[DFT-r2SCAN] Na2HPO4 (Pmn21): net spin moment = 0.00 μB/atom